Crystal & Symmetry & Case & Theory & Remark & Result \\
\hline
willemite-II Si3N4 & - & point defect Al_{Si}, 1 in every 12 substituted & DFT (PBEsol) & - & maximum spin magnetic moment on a single atom 0.063 μB \\
Pt2Mo-type VNi2 & Immm & (001) surface, 11.3 Å film & DFT (PBE) & - & DOS near EF (about ±0.2 eV) 1.198 states/eV per atom \\
rhombohedral Ga6InAs2Sb5 & R3m & - & PET-MAD-S 1.6 (machine-learned potential) & - & formation energy -0.25 eV atom⁻¹ \\
FeCoPd2 & Pmmm & (110) surface, 8.8 Å film & DFT (r2SCAN) & - & magnetic moment per atom 1.49 Bohr magnetons per atom \\
orthorhombic CdNa2Cl4 & Pbam & (0 1 0) surface plane, 11.8 Å slab & HSE06@PBE & - & computed energy band gap 5.23 eV \\
rhombohedral GaLiS2 & R3m & (11-20) surface plane, 5.4 Å slab & MACE-MPA-0 (machine-learned potential) & - & γ_surf 0.26 J/m² \\
Cr3Si-type AlMo3 & - & point defect Va_{Al}^{×}, 32 atoms/cell & DFT (PBE) & - & DOS near EF (about ±0.4 eV) 0.481 states/eV per atom \\
MnPS3 & C2/m & - & rev-vdW-DF2 & not the ground state & magnetic moment per atom 0.98 Bohr magnetons per atom \\